Formula; Symmetry; System; Functional; Remark; Result
Mo1 Pt2 W1; No. 123; using the WMoRh2 cell parameters; DFT-PBEsol; without LO-TO splitting; top optical phonon 249 cm-1
Be1 Hg1 Mg2 S6 Zn2; No. 5; -; PET-OMAD-S (machine-learned potential); -; bulk modulus 68 GPa
Al1 Li1 Se4 Zn2; No. 82; -; DFT-PBEsol; without LO-TO splitting; top optical phonon 384 cm-1
Se1 Ti2; No. 194; -; PET-OMAD-S (machine-learned potential); -; energy of formation -0.80 eV/atom
cubic perovskite CsMgCl3; -; at 1 GPa; DFT-r2SCAN; -; volume 25.5 Å³/atom
KSrI3; Cmcm; at 2 GPa; WC; -; theoretical band gap 3.50 eV
Fe1 Ge1 La1; No. 109; -; PET-OMat-S (machine-learned potential); not the ground state; "shear modulus (Hill average) 30.38 GPa; Young's modulus (Hill average) 75.84 GPa; elastic constant C11 84.52 GPa; elastic constant C12 29.51 GPa; elastic constant C13 33.15 GPa; elastic constant C33 91.86 GPa"
Cs2 F6 K3 Li1; No. 5; -; r2SCAN+D4; doubtful: it includes the strain energy of another functional's geometry; energy of formation -2.88 eV/atom